{"formula": "MgGd3O", "sg": "R-3m", "case": "Ca substituting for Mg, 1 in 6", "xc": "MACE-MPA-0 (machine-learned potential)", "substitution energy E_sub [eV]": 0.9}
{"formula": "trigonal Cu2 La1 Sb2 Sr1", "sg": "P-3m1", "case": "Ca substitutional on La, site fraction 1/4", "xc": "BLYP", "remark": "doubtful: it includes the strain energy of another functional's geometry", "substitution energy E_sub [eV]": 0.2}
{"formula": "fluorite-type PtAl2", "case": "Li substitutional on Pt, site fraction 1/16", "xc": "r²SCAN", "remark": "doubtful", "substitution energy E_sub [eV]": 3.6}
{"formula": "Mg5In", "sg": "C2/m", "case": "Zn substituting for Mg (site 3 of 3), 1 in 45", "xc": "mBEEF", "remark": "doubtful: it includes the strain energy of another functional's geometry", "substitution energy E_sub [eV]": 0.0}
{"formula": "trigonal Pt1 S6 Se2 Sn3", "sg": "P3m1", "case": "As substitutional on Se (next to 3 Pt), site fraction 1/6", "xc": "rVV10", "substitution energy E_sub [eV]": 0.6}
{"formula": "orthorhombic Al1 Ge1 O5 Y1", "sg": "Pbam", "case": "Si substitutional on Al, site fraction 1/4", "xc": "r²SCAN+D3(BJ)", "substitution energy E_sub [eV]": 3.5}
{"formula": "rhombohedral C2 Li1 O6 Sc1", "sg": "R-3", "case": "Ge substitutional on C, site fraction 1/8", "xc": "SCAN+rVV10", "remark": "doubtful: it includes the strain energy of another functional's geometry", "substitution energy E_sub [eV]": 1.1}
{"formula": "monoclinic Pb1 S4 Sn3", "sg": "Pm", "case": "Cl substitutional on S (site 3 of 4), site fraction 1/16", "xc": "PET-MAD-S 1.6 (machine-learned potential)", "remark": "doubtful: it includes the strain energy of another functional's geometry", "substitution energy E_sub [eV]": -0.4}
{"formula": "monoclinic S5 Si1 Y6", "sg": "C2/m", "case": "Bi substitutional on Y (site 1 of 2), site fraction 1/18", "xc": "MACE-MPA-0 (machine-learned potential)", "substitution energy E_sub [eV]": 3.7}
{"formula": "trigonal C2 Mo1 Ta1", "sg": "P3", "case": "Zr substitutional on Ta (site 1 of 3), site fraction 1/9", "xc": "PBEsol", "substitution energy E_sub [eV]": 0.6}
{"formula": "K2AuBi", "sg": "Cmcm", "case": "Si substituting for Bi, 1 in 8", "xc": "PET-OMat-S (machine-learned potential)", "substitution energy E_sub [eV]": 1.1}
{"formula": "TiO", "sg": "P-62m", "case": "Ru substituting for Ti (6-fold site), 1 in 18", "xc": "r²SCAN", "substitution energy E_sub [eV]": 5.1}
{"formula": "NaF3", "sg": "R-3m", "case": "O substituting for F (4-fold site), 1 in 24", "xc": "PBEsol", "substitution energy E_sub [eV]": 2.1}
{"formula": "triclinic As1 Sb1 Sn1 Sr2", "sg": "P-1", "case": "Se substitutional on As, site fraction 1/6", "xc": "HSE06", "substitution energy E_sub [eV]": -0.9}
{"formula": "triclinic ordered InP0.75Sb0.25", "sg": "P1", "case": "Ge substitutional on Sb (site 1 of 2), site fraction 1/4", "xc": "r²SCAN", "remark": "doubtful", "substitution energy E_sub [eV]": 0.6}
{"formula": "orthorhombic Pt3 Si1", "sg": "Pnma", "case": "Cu substitutional on Pt (site 2 of 2), site fraction 1/24", "xc": "MACE-MPA-0 (machine-learned potential)", "substitution energy E_sub [eV]": 0.4}
{"formula": "PbO2", "sg": "Pnma", "case": "Ir substituting for Pb, 1 in 8", "xc": "HSE06", "substitution energy E_sub [eV]": 0.3}
{"formula": "Ni3Sn-type Ti3In", "case": "Cd substitutional on Ti, site fraction 1/18", "xc": "PET-OMAD-S (machine-learned potential)", "substitution energy E_sub [eV]": 0.4}
{"formula": "rhombohedral BiFeO3", "sg": "R3c", "case": "Ta substitutional on Bi, site fraction 1/8", "xc": "optB88-vdW", "remark": "doubtful: it includes the strain energy of another functional's geometry", "substitution energy E_sub [eV]": -3.7}
{"formula": "monoclinic Al4 As1 Ga2 N5", "sg": "Cm", "case": "O substitutional on N (site 2 of 5), site fraction 1/10", "xc": "PBEsol", "substitution energy E_sub [eV]": -2.4}
{"formula": "tetragonal Ir1 Ni2", "sg": "I4/mmm", "case": "Pt substitutional on Ni, site fraction 1/18", "xc": "r²SCAN", "substitution energy E_sub [eV]": 0.0}
{"formula": "ordered WS1.5Te0.5", "case": "vanadium substitutional on W (next to 5 S and 1 Te) in a sheet, site fraction 1/12", "xc": "r²SCAN", "substitution energy E_sub [eV]": -0.3}
{"formula": "monoclinic ordered Sn0.2Ge0.6Si0.2", "sg": "Cm", "case": "Ga substitutional on Ge (site 4 of 6), site fraction 1/18", "xc": "PET-MAD-S 1.6 (machine-learned potential)", "substitution energy E_sub [eV]": -0.3}
{"formula": "triclinic Cu2 In2 S5 Zn1", "sg": "P1", "case": "Si substitutional on In (site 1 of 2), site fraction 1/8", "xc": "AM05", "remark": "doubtful: it includes the strain energy of another functional's geometry", "substitution energy E_sub [eV]": 1.0}